Task: estimate the r2SCAN+rVV10 result for Ba3Sn2O5(OH)4 (P-1).
Answer: calculated VBM–CBM gap 2.37 eV